| formula | symmetry | system | functional | remark | calculated E_gap [eV] | experiment |
|---|---|---|---|---|---|---|
| CsInSeTe | Fmmm, no. 69 | - | HSE06@PBE | - | 2.17 | - |
| PbLaAlO4 | I4mm, no. 107 | - | PBEsol | - | 2.32 | - |
| HfSnSiGeO8 | Cm, no. 8 | - | HSE06+D3(BJ) | - | 3.95 | - |
| FeIrPd2 | Fm-3m, no. 225 | - | BLYP | - | 0.00 | - |
| cubic perovskite LaAlO3 | - | - | r2SCAN | - | 3.97 | LaAlO3 (amorphous): band gap 5.6 eV |
| W2Re | Fmmm, no. 69 | -1% biaxial strain in the (001) plane | TPSS | - | 0.00 | - |
| trigonal Te | P3_121, no. 152 | at 1.5 GPa | r²SCAN+rVV10 | doubtful: the gap is so narrow that the bands may be crossed or inverted | 0.12 | Te (hexagonal, P3121) at ambient pressure: band gap 0.34 eV |
| ordered AlSb0.25As0.75 | P-43m, no. 215 | +1.5% biaxial strain in the (001) plane, other dimensions held | HSE06@PBE | - | 1.29 | - |
| 2H-SiC | - | +1.5% shear strain between [1-100] and [0001] | PBEsol | - | 2.09 | unstrained SiC (2H, P63mc): band gap 3.2 eV |
| sinoite (Si2N2O) | - | - | RPBE | - | 5.22 | - |
| WSe2 | - | ultrathin sheet, -0.5% biaxial strain in its plane | HSE03 | - | 1.91 | - |
| Mn2AlNbS6 | R3, no. 146 | - | revPBE | - | 0.00 | - |
| AlBNP | P-6m2, no. 187 | -1.6% biaxial strain in the (0001) plane | HSE06@PBE | - | 1.13 | - |
| In6N5P | Cm, no. 8 | - | PBEsol | - | 0.00 | - |
| ordered Sn0.5Si0.5O2 | Pc, no. 7 | +3% uniaxial strain along [010] | PBEsol | - | 3.09 | - |
| B2 AuZn | - | - | vdW-DF-cx | - | 0.00 | band gap 0 eV (CsCl type, a metal, no gap) |